DFT results

Crystal, Symmetry, Functional, Result
Ti4TaB6, Cmmm, r²SCAN, volume 10 Å³ per atom
Ga5IrZr3, P-62m, r²SCAN, shear modulus 79.4 GPa; Young's modulus 200 GPa; Poisson ratio 0.26; density 8.67 g/cm³; hydrostatic bulk modulus 138 GPa; universal anisotropy index 0.34
GaCo2Nb2, P4/mbm, r²SCAN, interband ε2 (3 eV) 24; interband ε2 (5 eV) 12
AuPd8, I4/mmm, r²SCAN, energy of formation 0.0 eV per atom
InAu2Sb, Pm, r²SCAN, states at the Fermi level per eV per atom of its element (Au 5d) 0.098; states at the Fermi level per eV per atom of its element (In 5s) 0.14; states at the Fermi level per eV per atom of its element (In 5p) 0.35; states at the Fermi level per eV per atom of its element (Sb 5s) 0.057; states at the Fermi level per eV per atom of its element (Sb 5p) 0.57
Zn5Au5Sr2, Pmmm, r²SCAN, mean Bader charge (Sr) 1.42 e; mean Bader charge (Au) -0.78 e; mean Bader charge (Zn) 0.21 e
ZnCuSc2, Cmcm, r²SCAN, bulk modulus 87 GPa
Sr2Pd4AlSn3, P-4m2, r²SCAN, mean Bader charge (Sr) 1.42 e; mean Bader charge (Pd) -1.12 e; mean Bader charge (Al) 1.21 e; mean Bader charge (Sn) 0.15 e
PbRhCsH6, P3m1, r²SCAN shifted to the HSE06 gap, refractive index at long wavelengths 2.18; electronic permittivity 4.74; refractive index at 589 nm 2.31; birefringence at long wavelengths 0.279; birefringence at 589 nm 0.367; Abbe number 10
Au3Sn2Sb2, C2/m, r²SCAN+rVV10, volume 24 Å³ per atom
SnNb4SiC2, P-6m2, r²SCAN, nearest neighbours (Nb–C) 2.20 Å; nearest neighbours (Nb–Si) 2.65 Å; nearest neighbours (Nb–Sn) 2.98 Å
K3B12H12Cl, R-3m, r²SCAN, hole mass (in the ab plane) 3.1 m_e; hole mass (along c) 6.8 m_e
PaInSrO5, C2/c, r²SCAN shifted to the HSE06 gap, onset of direct absorption at 1 per μm 4.81 eV; computed onset above band gap 0.46 eV; onset of direct absorption at 10 per μm 5.49 eV; direct absorption at 589 nm 0.00 per μm; efficiency of an ideal solar cell 0.5 μm thick by direct absorption 0.0 %
Ag2Sr5N, Fmmm, r²SCAN+rVV10, energy of formation -0.3 eV per atom
In3Mg2La, P63/mmc, r²SCAN, "electrons per atom (filled shells, In 5p) 2.4; band centre from the Fermi level (filled shells, In 5p) -2.38 eV"
IrAlYO6, P-31c, r²SCAN, mean Bader basin volume (Y) 12.8 Å³; mean Bader basin volume (Al) 3.1 Å³; mean Bader basin volume (Ir) 10.5 Å³; mean Bader basin volume (O) 13.2 Å³